monoclinic Au2Br2CsF4Rb (space group Cm) / r²SCAN (remark: doubtful: it relaxed to a cell whose proportions differ from the given one's by over 8%; without LO-TO splitting) / highest phonon wavenumber at q = 0 (without LO–TO splitting): 583 cm-1
TaNbRh2In (space group Cmcm) / r2SCAN+rVV10 (remark: doubtful: it includes the strain energy of another functional's geometry) / formation energy: -0.43 eV per atom
orthorhombic Al2As3Ga2Sb (space group Cmm2) / HSE / lowest optical-branch frequency at the BZ center (negative for an imaginary mode): 72.61 cm-1
orthorhombic AgCu5Pt4 (space group Pmmm) / revTPSS / DOS near E_F (about ±0.4 eV): 0.812 states/eV per atom
orthorhombic NiV2 (space group Fmmm), +2% biaxial strain in the (010) plane, other dimensions held / r²SCAN (remark: without LO-TO splitting) / highest phonon wavenumber at q = 0 (without LO–TO splitting): 272 cm-1
theta-aluminum(III) oxide, at 1.5 GPa / HSE06+BSE / n(589 nm) with excitonic effects: 1.790 [lab value: Al2O3 (sapphire) at ambient pressure: refractive index = 1.75 (mean value)]
orthorhombic N2RuTa (space group Pmm2) / GGA-PBEsol (remark: without LO-TO splitting) / highest phonon wavenumber at q = 0 (without LO–TO splitting): 615 cm-1
orthorhombic Ni2Si2TaTi (space group Amm2) / MACE-MPA-0 (machine-learned potential) (remark: doubtful: it relaxed to a cell whose proportions differ from the given one's by over 8%) / formation energy: -0.40 eV per atom
orthorhombic Cu5Ru (space group Cmmm) / r²SCAN / formation energy: 0.19 eV per atom
hexagonal SnTi2 (space group P6_3/mmc) / WC / formation energy: -0.39 eV per atom
SrPtAs (space group I41md) / OFR2 / DOS near E_F (about ±0.2 eV): 0.395 states/eV per atom
tetragonal IrNb2Ni2Ta (space group I4/mmm) / r²SCAN / formation energy: -0.27 eV per atom